WC-type MoN, (11-20) surface plane, t_film = 5.7 Å
functional: DFT (PBE)
avg. NN distance r_NN: 2.091 Å
extent of the slab's atomic coordinates along the surface normal: 4.155 Å
smallest interatomic separation: 2.060 Å

LiBC5 (space group Amm2), (010) surface, 7.6 Å film
functional: DFT (PBE)
avg. NN distance r_NN: 1.499 Å
extent of the slab's atomic coordinates along the surface normal: 6.455 Å
smallest interatomic separation: 1.252 Å

antifluorite Cl6K2Pt, (111) surface plane, t_film = 11.5 Å
functional: DFT (PBE)
avg. NN distance r_NN: 2.578 Å
extent of the slab's atomic coordinates along the surface normal: 8.489 Å
smallest interatomic separation: 2.343 Å

ilmenite-type LiO3Ta, (11-20) surface plane, t_film = 7.9 Å
functional: DFT (PBE)
avg. NN distance r_NN: 1.917 Å
extent of the slab's atomic coordinates along the surface normal: 8.537 Å
smallest interatomic separation: 1.807 Å